Relaxed structures from a DFT study of these cases:
- an O vacancy with Mg in place of Hf beside it near the interface of monoclinic HfO2(001) on amorphous SiO2
- an O vacancy near the interface of monoclinic HfO2(001) on amorphous SiO2

They can include metastable forms and reference structures, such as a clean host or a free molecule. Learned potentials proposed many of the starting structures, and made any amorphous part.

A periodic cell (Hf49MgO177Si39, charge +1, net moment 1 μB), relaxed in r2SCAN:
266
Lattice="11.4649 0 0 0.1224 11.5557 0 0 0 26.6217" pbc="T T T"
O 0.545 4.059 0.039
O 10.488 1.819 0.099
O 2.872 8.617 0.08
O 7.933 8.831 0.129
O 3.442 11.295 0.092
O 1.159 6.711 0.197
O 6.111 4.139 0.299
O 2.769 2.267 0.5
O 0.578 9.284 0.489
O 7.442 0.237 0.61
O 9.646 5.259 0.553
Hf 5.67 11.381 0.664
O 5.447 6.986 0.759
Hf 3.534 6.752 0.942
Hf 9.989 8.991 0.974
Hf 0.773 2.204 1.214
Hf 7.728 4.469 1.224
Hf 9.112 0.765 1.392
Hf 4.692 3.16 1.373
Hf 2.386 10.064 1.542
Hf 0.119 5.556 1.574
Hf 6.804 7.974 1.678
O 1.184 0.29 1.793
O 8.283 2.664 1.804
O 3.583 4.869 1.756
O 5.822 9.709 1.888
O 10.624 7.333 2.016
O 5.443 1.418 2.358
O 10.108 10.663 2.404
O 0.884 3.745 2.536
O 7.726 6.136 2.458
O 3.261 8.323 2.564
O 10.796 1.712 2.741
O 8.595 8.638 2.736
O 6.271 3.992 2.818
O 1.65 6.244 2.829
O 3.816 10.925 2.803
O 3.486 2.802 3.218
O 10.309 5.086 3.237
O 8.113 0.524 3.276
O 1.201 9.69 3.255
O 5.862 7.549 3.499
Hf 7.107 2.255 3.669
Hf 2.584 4.581 3.691
Hf 9.475 6.934 3.71
Hf 0.303 11.514 3.654
Hf 4.801 9.313 3.751
Hf 3.935 1.017 4.025
Hf 10.828 3.317 4.142
Hf 1.738 7.904 4.124
Hf 8.637 10.274 4.095
Hf 6.294 5.655 4.157
O 1.908 0.689 4.464
O 8.82 2.989 4.509
O 4.294 5.347 4.471
O 6.623 9.999 4.458
O 11.199 7.514 4.597
O 5.825 1.27 5.034
O 1.268 3.587 5.098
O 8.188 5.889 5.115
O 10.513 10.511 5.069
O 3.604 8.206 5.159
O 11.118 1.427 5.348
O 6.559 3.73 5.388
O 2.027 6.03 5.415
O 8.92 8.349 5.394
O 4.341 10.676 5.38
O 3.552 2.015 5.889
O 1.324 8.982 5.919
O 8.239 11.273 5.928
O 10.45 4.349 5.951
O 5.926 6.541 6.055
Hf 1.559 1.673 6.301
Hf 8.439 4 6.333
Hf 6.248 10.917 6.296
Hf 3.9 6.299 6.352
Hf 10.818 8.576 6.363
Hf 9.869 0.379 6.714
Hf 5.276 2.683 6.703
Hf 0.721 5.006 6.769
Hf 7.67 7.307 6.78
Hf 3.064 9.614 6.76
O 4.312 4.461 7.137
O 6.657 9.071 7.092
O 8.948 2.203 7.159
O 2.18 11.445 7.203
O 11.299 6.815 7.263
O 6.154 0.994 7.672
O 1.599 3.302 7.707
O 10.858 10.246 7.699
O 8.531 5.606 7.765
O 3.957 7.9 7.75
O 0.049 1.218 7.952
O 6.972 3.565 8.003
O 2.398 5.853 8.021
O 4.74 10.458 7.988
O 9.326 8.154 8.057
O 8.772 0.037 8.514
O 4.165 2.316 8.521
O 1.934 9.209 8.509
O 11.09 4.636 8.613
O 6.625 6.987 8.686
Hf 7.85 1.818 8.916
Hf 3.257 4.122 8.939
Hf 5.636 8.751 8.928
Hf 1.024 11.043 8.969
Hf 10.158 6.432 9.068
Hf 4.649 0.527 9.323
Hf 0.041 2.792 9.361
Hf 7.088 5.142 9.41
Hf 2.411 7.453 9.369
Hf 9.402 9.828 9.381
O 7.393 9.472 9.681
O 5.05 4.869 9.787
O 9.538 2.355 9.934
O 0.472 6.966 9.97
O 2.815 11.491 9.963
O 11.266 9.856 10.236
O 6.516 0.822 10.262
O 1.925 3.057 10.29
O 4.304 7.724 10.346
O 8.923 5.264 10.382
O 0.391 0.941 10.506
O 7.239 3.268 10.588
O 2.771 5.514 10.593
O 5.14 10.137 10.595
O 9.587 7.82 10.777
O 4.197 1.648 11.037
O 2.015 8.821 11.085
O 8.985 10.994 11.147
O 11.143 3.784 11.257
Hf 2.199 1.257 11.493
Hf 4.693 5.879 11.517
O 6.675 6.138 11.489
Hf 7.158 10.416 11.473
Hf 9.102 3.516 11.65
Hf 11.489 8.149 11.675
Hf 5.978 2.18 11.838
Hf 3.695 9.337 11.776
Hf 1.389 4.587 11.948
Mg 10.51 0.242 12.024
O 4.986 3.961 12.395
Hf 8.322 7.045 12.423
O 7.349 8.755 12.448
O 10.98 9.881 12.539
O 1.454 6.819 12.557
O 3.602 11.192 12.739
O 6.033 0.15 12.775
O 2.436 3 12.791
O 3.971 7.676 12.936
O 0.93 0.513 12.966
O 7.488 2.775 13.09
O 9.218 4.896 13.114
O 9.645 1.738 13.152
O 3.276 5.307 13.242
O 10.438 7.026 13.172
Si 3.833 3.495 13.514
O 4.601 1.931 13.615
O 0.383 4.755 13.617
Si 2.709 6.807 13.563
Si 4.669 0.307 13.655
Si 10.489 5.53 13.946
O 1.774 9.631 14.065
Si 8.408 1.964 14.191
Si 1.128 11.17 14.283
O 8.125 6.973 14.416
O 7.401 0.816 14.899
O 11.118 10.96 14.955
O 3.807 3.745 15.079
O 2.401 7.282 15.07
O 4.707 11.25 15.139
O 2.025 0.294 15.365
O 10.363 5.337 15.543
Si 1.914 8.775 15.481
O 9.327 9.033 15.533
O 8.508 2.689 15.698
Si 8.395 7.707 15.818
Si 10.641 9.811 16.027
Si 3.403 11.139 16.132
O 0.46 8.802 16.156
Si 7.229 1.757 16.27
O 5.902 2.695 16.348
O 3.015 9.576 16.358
Si 4.572 3.615 16.48
O 6.965 8.044 16.454
O 4.889 5.145 16.871
O 9.117 6.892 17.042
Si 10.304 5.799 17.093
O 10.383 10.514 17.437
O 3.579 0.336 17.505
O 3.483 2.978 17.48
O 0.252 6.485 17.488
O 7.257 0.888 17.629
O 4.702 7.723 17.597
Si 6.166 8.416 17.79
O 6.277 10.025 17.822
Si 4.304 6.189 17.963
O 2.718 6.044 18.13
Si 3.117 1.665 18.331
O 10.071 4.672 18.266
O 1.54 1.569 18.645
Si 7.065 11.183 18.637
Si 1.27 6.391 18.736
Si 10.114 10.655 19.023
O 6.701 7.837 19.225
O 8.505 10.718 19.236
O 5.053 5.776 19.326
O 10.737 0.432 19.521
O 1.358 7.78 19.538
O 3.989 1.746 19.671
Si 10.793 4.409 19.728
O 0.713 5.253 19.74
O 10.776 9.413 19.83
O 6.033 11.489 19.834
Si 0.458 1.468 19.86
O 11.176 2.877 20.005
Si 6.224 6.56 20.108
O 7.48 5.589 20.353
Si 0.747 8.951 20.442
O 1.843 10.156 20.422
Si 4.855 0.821 20.666
O 9.856 4.855 20.974
O 1.264 1.021 21.212
O 5.835 1.76 21.519
O 3.862 11.531 21.524
Si 8.382 5.045 21.582
O 5.543 6.905 21.551
Si 2.253 11.236 21.577
O 5.243 4.248 21.949
O 0.553 8.501 21.994
O 7.76 3.624 22.127
Si 6.253 3.049 22.367
Si 5.057 5.737 22.569
O 8.345 6.172 22.772
O 1.762 10.584 23.004
O 3.556 5.854 23.096
Si 0.768 9.318 23.378
O 6.056 2.52 23.898
O 6.006 5.791 23.881
O 10.804 9.804 23.944
Si 7.394 6.565 24.041
O 10.116 0.68 24.329
O 1.68 4.72 24.326
O 7.112 8.128 24.288
O 11.264 2.952 24.403
Si 3.203 5.176 24.535
O 8.29 10.37 24.495
O 3.529 1.399 24.573
O 1.338 8.369 24.564
O 10.668 5.452 24.764
Si 9.816 10.738 24.797
Si 4.794 2.423 24.884
O 4.089 3.866 24.913
Si 0.329 4.339 25.052
Si 11.091 1.585 25.197
Si 7.276 9.389 25.301
O 8.108 5.981 25.386
O 1.119 1.024 25.67
O 3.444 6.202 25.704
O 5.939 10.176 25.708
Si 9.669 6.172 25.8
Si 2.756 1.06 25.963
O 10.119 7.686 26.012
Si 1.375 8.189 26.168
O 5.202 1.809 26.355
O 9.972 10.741 26.421

A periodic cell (Hf49MgO177Si39), relaxed in r2SCAN:
266
Lattice="11.4649 0 0 0.1224 11.5557 0 0 0 26.6217" pbc="T T T"
O 10.474 1.843 0.134
O 0.513 4.085 0.074
O 2.86 8.632 0.085
O 7.925 8.843 0.147
O 3.439 11.326 0.109
O 1.13 6.743 0.184
O 6.169 4.167 0.354
O 2.782 2.304 0.527
O 9.623 5.311 0.541
O 0.579 9.32 0.494
O 7.441 0.261 0.65
Hf 5.668 11.411 0.729
O 5.438 7.036 0.783
Hf 3.53 6.784 0.992
Hf 9.994 9.017 0.995
Hf 0.774 2.237 1.241
Hf 7.774 4.485 1.301
Hf 9.118 0.781 1.43
Hf 4.732 3.185 1.4
Hf 0.134 5.596 1.596
Hf 2.402 10.091 1.558
Hf 6.821 7.981 1.715
O 1.195 0.314 1.791
O 3.639 4.896 1.79
O 8.317 2.678 1.857
O 5.878 9.734 1.935
O 10.635 7.361 2.028
O 5.476 1.447 2.378
O 10.133 10.687 2.419
O 7.753 6.165 2.509
O 0.922 3.78 2.558
O 3.297 8.365 2.585
O 10.818 1.75 2.752
O 1.703 6.28 2.816
O 8.619 8.662 2.762
O 3.868 10.964 2.796
O 6.315 4.012 2.89
O 10.331 5.116 3.247
O 8.143 0.546 3.321
O 3.549 2.843 3.251
O 1.244 9.726 3.277
O 5.881 7.563 3.53
Hf 0.216 -0.001 3.665
Hf 7.166 2.29 3.743
Hf 2.639 4.615 3.716
Hf 9.505 6.968 3.751
Hf 4.846 9.348 3.782
Hf 3.994 1.049 4.055
Hf 8.672 10.289 4.13
Hf 10.87 3.352 4.173
Hf 6.34 5.685 4.23
Hf 1.784 7.935 4.157
O 1.957 0.766 4.427
O 8.867 3.041 4.547
O 4.345 5.36 4.53
O 6.666 9.994 4.511
O 11.245 7.547 4.596
O 5.886 1.3 5.074
O 1.322 3.63 5.109
O 10.555 10.542 5.059
O 8.245 5.918 5.167
O 3.666 8.232 5.196
O 11.154 1.456 5.316
O 2.086 6.075 5.432
O 8.969 8.373 5.425
O 4.396 10.714 5.39
O 6.63 3.766 5.492
O 3.622 2.046 5.933
O 1.382 8.983 5.936
O 10.517 4.366 5.995
O 8.286 11.272 5.97
O 5.983 6.591 6.106
Hf 1.606 1.716 6.284
Hf 8.508 4.039 6.423
Hf 3.955 6.339 6.416
Hf 10.869 8.62 6.382
Hf 6.301 10.921 6.354
Hf 9.918 0.413 6.717
Hf 5.34 2.701 6.779
Hf 0.795 5.067 6.805
Hf 3.13 9.635 6.789
Hf 7.736 7.328 6.858
O 2.187 11.44 7.081
O 8.944 2.203 7.159
O 4.428 4.514 7.2
O 6.749 9.099 7.184
O 11.354 6.866 7.269
O 10.905 10.292 7.649
O 6.234 1.006 7.724
O 1.683 3.346 7.709
O 8.604 5.631 7.832
O 4.055 7.925 7.825
O 0.112 1.298 7.856
O 4.811 10.478 8.002
O 2.483 5.898 8.062
O 9.386 8.187 8.101
O 7.059 3.58 8.183
O 2.043 9.262 8.525
O 8.881 0.079 8.58
O 4.286 2.375 8.599
O 11.189 4.728 8.632
O 6.704 6.993 8.773
Hf 1.074 11.081 8.89
Hf 7.949 1.824 8.993
Hf 3.38 4.193 8.998
Hf 5.703 8.78 9.037
Hf 10.275 6.521 9.12
Hf 0.193 2.861 9.29
Hf 4.724 0.534 9.354
Hf 2.55 7.54 9.483
Hf 9.45 9.841 9.468
Hf 7.154 5.19 9.558
O 2.738 0.168 9.736
O 9.651 2.521 9.829
O 7.424 9.525 9.815
O 5.148 4.804 9.959
O 0.578 7.095 9.982
O 11.364 9.921 10.163
O 6.625 0.804 10.344
O 0.42 1.004 10.339
O 2.055 3.145 10.278
O 9.021 5.407 10.485
O 4.479 7.684 10.477
O 2.884 5.566 10.649
O 5.135 10.182 10.629
O 9.729 7.945 10.814
O 7.427 3.241 10.945
O 2.207 8.832 11.113
O 4.36 1.544 11.162
O 11.337 3.853 11.214
O 9.081 10.889 11.252
Hf 2.211 1.316 11.411
O 6.734 6.107 11.568
Hf 9.413 3.565 11.654
Hf 4.738 5.895 11.684
Hf 0.18 8.34 11.691
Hf 7.174 10.434 11.673
Mg 10.643 0.206 11.807
Hf 6.111 2.049 11.938
Hf 1.579 4.618 12.046
Hf 3.859 9.415 12.058
Hf 8.437 7 12.402
O 1.488 6.835 12.519
O 7.535 8.729 12.469
O 2.842 11.14 12.493
O 5.176 3.817 12.662
O 0.119 10.127 12.732
O 0.779 0.903 12.796
O 2.621 2.942 12.786
O 9.535 1.889 12.919
O 7.336 0.716 13.049
O 4.038 7.628 13.083
O 9.273 4.881 13.17
O 10.481 7.056 13.179
O 5.451 10.583 13.15
O 3.288 5.35 13.305
Si 1.396 10.973 13.415
Si 4.008 3.128 13.602
O 0.423 4.756 13.63
Si 2.678 6.845 13.627
O 4.783 1.603 13.705
O 2.1 9.367 13.879
Si 8.684 1.022 14.021
Si 10.554 5.576 13.963
Si 5.024 0.066 14.355
O 8.044 6.891 14.388
O 9.672 11.282 14.564
O 1.379 11.493 15.009
O 3.781 3.495 15.118
O 2.057 7.214 15.099
O 3.907 11.071 15.178
Si 1.488 8.751 15.275
O 11.348 9.061 15.319
O 8.156 1.827 15.353
O 6.148 0.286 15.48
O 10.426 5.443 15.569
O 8.762 9.124 15.621
Si 10.066 10.054 15.638
Si 8.109 7.644 15.793
Si 2.552 11.071 16.041
Si 6.852 1.488 16.298
O 5.954 2.838 16.443
O 6.638 7.833 16.421
Si 4.545 3.652 16.521
O 2.197 9.543 16.511
O 4.703 5.239 16.761
O 8.909 6.876 17.001
Si 10.191 5.91 17.095
O 10.317 10.648 17.131
O 2.635 0.503 17.264
O 3.526 3.038 17.593
O 11.494 6.745 17.605
O 4.439 7.803 17.636
O 7.109 0.888 17.781
Si 5.963 8.388 17.765
O 6.238 9.978 17.821
Si 4.087 6.232 17.897
O 2.507 6.017 18.032
O 9.988 4.71 18.206
Si 2.905 1.724 18.272
Si 7.048 11.089 18.691
Si 1.133 6.436 18.753
Si 10.158 10.697 18.752
O 1.473 2.083 18.884
O 8.564 10.66 19.102
O 6.512 7.801 19.19
O 10.786 0.478 19.269
O 4.001 1.27 19.337
O 4.834 5.772 19.257
O 10.879 9.468 19.544
Si 10.636 4.44 19.701
O 0.584 5.236 19.695
O 1.388 7.741 19.653
Si 0.317 1.586 19.894
O 6.115 11.289 20.01
O 10.866 2.895 20.108
Si 6.013 6.53 20.056
O 7.262 5.549 20.296
Si 0.735 9.011 20.38
O 1.852 10.194 20.408
Si 4.826 0.706 20.589
O 9.694 4.99 20.895
O 1.096 1.017 21.223
O 5.684 1.873 21.29
Si 8.22 5.089 21.515
O 5.369 6.909 21.505
O 3.662 0.062 21.556
Si 2.178 11.287 21.575
O 0.414 8.635 21.94
O 5.121 4.282 21.974
O 7.642 3.652 22.071
Si 6.134 3.054 22.275
Si 4.961 5.775 22.588
O 8.213 6.239 22.678
O 1.705 10.626 23.002
O 3.48 5.894 23.161
Si 0.701 9.367 23.366
O 5.965 2.422 23.772
O 5.947 5.868 23.869
Si 7.348 6.626 24.008
O 10.748 9.833 23.965
O 7.075 8.185 24.293
O 10.096 0.71 24.359
O 11.199 2.988 24.44
O 1.696 4.639 24.384
O 1.301 8.417 24.547
O 8.25 10.421 24.536
O 3.491 1.424 24.594
Si 3.197 5.164 24.59
O 10.7 5.51 24.772
Si 9.78 10.773 24.83
Si 4.786 2.41 24.867
O 4.152 3.887 24.91
Si 0.309 4.357 25.086
Si 11.066 1.616 25.234
O 8.127 6.027 25.3
Si 7.248 9.421 25.34
O 1.106 1.079 25.698
O 3.424 6.175 25.771
Si 9.663 6.221 25.785
O 5.916 10.201 25.764
Si 2.744 1.095 25.996
O 10.111 7.734 26.014
Si 1.361 8.223 26.16
O 5.224 1.836 26.344
O 9.956 10.771 26.448

A periodic cell (Hf49MgO177Si39, charge -2), relaxed in r2SCAN:
266
Lattice="11.4649 0 0 0.1224 11.5557 0 0 0 26.6217" pbc="T T T"
O 10.498 1.851 0.103
O 0.531 4.094 0.057
O 2.884 8.652 0.103
O 7.941 8.845 0.111
O 3.46 11.335 0.08
O 1.169 6.742 0.21
O 6.178 4.179 0.293
O 2.788 2.313 0.503
O 9.646 5.318 0.519
O 0.591 9.327 0.518
O 7.458 0.269 0.614
Hf 5.684 11.421 0.703
O 5.453 7.029 0.778
Hf 3.543 6.793 0.999
Hf 10.001 9.031 0.991
Hf 0.786 2.247 1.229
Hf 7.774 4.506 1.253
Hf 9.129 0.799 1.409
Hf 4.749 3.206 1.38
Hf 0.144 5.597 1.598
Hf 2.423 10.114 1.564
O 3.633 4.901 1.748
Hf 6.833 7.997 1.693
O 1.208 0.33 1.765
O 8.328 2.702 1.8
O 5.879 9.746 1.889
O 10.646 7.37 2
O 5.489 1.457 2.337
O 10.146 10.703 2.395
O 0.935 3.787 2.544
O 7.766 6.181 2.466
O 3.313 8.374 2.576
O 10.827 1.764 2.728
O 8.631 8.684 2.724
O 6.313 4.032 2.818
O 1.717 6.291 2.804
O 3.886 10.985 2.764
O 3.575 2.871 3.226
O 10.349 5.137 3.231
O 8.159 0.577 3.28
O 1.27 9.755 3.272
O 5.914 7.602 3.507
Hf 0.231 0.025 3.66
Hf 7.172 2.321 3.701
Hf 2.647 4.634 3.712
Hf 9.519 6.996 3.732
Hf 4.863 9.374 3.766
Hf 3.999 1.072 4.036
Hf 8.687 10.32 4.113
Hf 10.888 3.37 4.169
Hf 6.348 5.704 4.194
Hf 1.801 7.95 4.154
O 1.963 0.801 4.39
O 8.882 3.062 4.494
O 4.351 5.412 4.464
O 6.678 10.05 4.454
O 11.256 7.574 4.564
O 5.894 1.338 5.019
O 10.575 10.573 5.034
O 1.344 3.655 5.095
O 8.259 5.953 5.116
O 3.683 8.27 5.164
O 11.176 1.49 5.303
O 4.405 10.752 5.345
O 6.635 3.801 5.38
O 2.096 6.098 5.407
O 8.984 8.414 5.375
O 3.625 2.057 5.895
O 1.396 8.991 5.921
O 8.303 11.319 5.921
O 10.532 4.401 5.957
O 5.995 6.599 6.057
Hf 1.617 1.745 6.288
Hf 6.304 10.977 6.322
Hf 8.509 4.077 6.366
Hf 3.959 6.371 6.397
Hf 10.88 8.649 6.367
Hf 9.931 0.444 6.716
Hf 5.348 2.756 6.728
Hf 0.808 5.077 6.816
Hf 7.74 7.371 6.82
Hf 3.147 9.67 6.773
O 2.18 11.462 7.029
O 8.998 2.262 7.118
O 4.4 4.541 7.12
O 6.751 9.143 7.091
O 11.373 6.885 7.236
O 6.249 1.064 7.645
O 10.923 10.313 7.619
O 1.692 3.356 7.698
O 8.616 5.664 7.77
O 4.06 7.959 7.765
O 0.124 1.317 7.876
O 4.821 10.533 7.941
O 7.043 3.644 7.988
O 2.489 5.921 8.032
O 9.406 8.216 8.043
O 8.878 0.116 8.516
O 4.314 2.445 8.535
O 2.071 9.307 8.509
O 11.195 4.729 8.626
O 6.71 7.057 8.672
Hf 7.933 1.895 8.925
Hf 1.109 11.125 8.887
Hf 3.363 4.22 8.985
Hf 5.704 8.836 8.973
Hf 10.315 6.566 9.091
Hf 4.723 0.622 9.352
Hf 0.204 2.862 9.365
Hf 7.129 5.228 9.434
Hf 9.441 9.886 9.428
Hf 2.563 7.576 9.492
O 2.741 0.25 9.673
O 7.448 9.511 9.718
O 5.142 4.921 9.824
O 9.654 2.479 9.868
O 0.608 7.082 9.937
O 6.66 0.875 10.232
O 11.365 10.007 10.152
O 2.051 3.196 10.283
O 0.468 1.01 10.398
O 9.017 5.44 10.398
O 4.517 7.742 10.391
O 7.367 3.35 10.548
O 5.188 10.252 10.539
O 2.901 5.598 10.635
O 9.783 7.923 10.771
O 4.373 1.629 11.097
O 2.203 8.795 11.117
O 9.044 10.967 11.157
O 11.283 3.831 11.271
Hf 9.242 3.736 11.506
O 6.79 6.13 11.509
Hf 2.237 1.18 11.562
Hf 4.781 5.911 11.644
Hf 7.14 10.445 11.61
Mg 10.877 11.449 11.621
Hf 0.23 8.31 11.748
Hf 6.2 2.149 11.867
Hf 1.602 4.578 12.015
Hf 3.954 9.469 11.997
O 3.089 11.148 12.326
Hf 8.49 7.056 12.394
O 7.654 8.764 12.415
O 5.135 3.917 12.511
O 1.523 6.812 12.565
O 2.613 2.892 12.789
O 11.307 9.933 12.757
O 6.745 0.498 12.866
O 0.632 0.64 12.918
O 8.034 2.816 13.003
O 4.077 7.586 12.975
O 9.423 4.96 13.113
O 10.56 7.107 13.23
O 5.483 10.21 13.19
O 3.325 5.294 13.256
Si 4.046 3.174 13.54
O 4.948 1.769 13.634
Si 2.777 6.795 13.589
O 0.525 4.753 13.662
Si 10.678 5.612 13.953
O 1.778 9.48 14.018
Si 0.713 10.911 13.986
Si 5.438 0.1 14.062
O 8.091 6.909 14.367
Si 7.762 3.508 14.537
O 4.19 11.357 14.921
O 10.811 10.812 14.966
O 3.76 3.52 15.063
O 2.419 7.222 15.108
O 1.509 0.102 15.234
O 6.421 0.257 15.377
Si 1.838 8.716 15.453
O 10.492 5.412 15.56
O 7.973 2.294 15.654
Si 8.22 7.554 15.818
O 9.17 8.867 15.768
Si 2.988 11.166 15.923
O 0.344 8.653 16.069
Si 10.529 9.68 16.056
Si 6.776 1.451 16.379
O 6.757 7.915 16.389
O 2.822 9.588 16.39
Si 4.324 3.526 16.555
O 5.586 2.531 16.691
O 4.646 5.083 16.857
O 8.803 6.588 17.022
Si 10.17 5.748 17.106
O 3.197 0.402 17.301
O 3.131 3.048 17.54
O 10.381 10.343 17.528
O 4.505 7.678 17.573
O 11.388 6.619 17.727
Si 5.987 8.337 17.721
O 7.142 0.792 17.822
O 6.15 9.931 17.848
Si 4.074 6.154 17.919
O 2.48 6.043 18.058
O 10.032 4.505 18.183
Si 2.859 1.628 18.259
O 1.317 1.541 18.723
Si 6.953 11.032 18.721
Si 1.094 6.365 18.8
O 6.543 7.734 19.146
Si 10.012 10.512 19.071
O 4.795 5.753 19.317
O 8.396 10.515 19.284
O 3.864 1.572 19.521
O 10.557 0.322 19.622
Si 10.675 4.313 19.685
O 0.618 5.122 19.728
O 1.306 7.674 19.706
Si 0.257 1.39 19.926
O 10.689 9.309 19.941
Si 6.031 6.494 20.039
O 5.931 11.316 19.952
O 10.955 2.79 20.101
O 7.272 5.497 20.277
Si 0.674 8.89 20.527
O 1.749 10.115 20.478
Si 4.731 0.767 20.604
O 9.707 4.883 20.858
O 1.098 0.973 21.273
O 5.68 1.816 21.379
O 3.619 0.007 21.548
Si 8.242 5.038 21.484
O 5.436 6.901 21.507
Si 2.147 11.226 21.606
O 5.146 4.271 21.982
O 7.66 3.613 22.064
O 0.51 8.462 22.088
Si 6.15 3.038 22.295
Si 4.999 5.771 22.582
O 8.248 6.199 22.644
O 3.517 5.91 23.149
O 1.714 10.582 23.053
Si 0.733 9.318 23.437
O 6.007 2.46 23.814
O 5.985 5.865 23.863
Si 7.39 6.622 23.972
O 10.768 9.809 23.98
O 7.123 8.187 24.247
O 10.13 0.707 24.331
O 11.233 2.995 24.418
O 1.718 4.671 24.371
O 8.274 10.431 24.508
O 3.512 1.449 24.576
Si 3.217 5.198 24.585
O 1.334 8.389 24.611
O 10.726 5.519 24.754
Si 9.802 10.777 24.817
Si 4.8 2.438 24.872
O 4.157 3.911 24.91
Si 0.335 4.367 25.072
Si 11.095 1.619 25.208
O 8.164 6.037 25.272
Si 7.27 9.425 25.305
O 1.128 1.07 25.661
O 5.937 10.207 25.722
O 3.445 6.22 25.753
Si 9.695 6.234 25.771
Si 2.761 1.104 25.976
O 10.143 7.744 26
Si 1.384 8.225 26.212
O 5.23 1.848 26.338
O 9.975 10.781 26.431
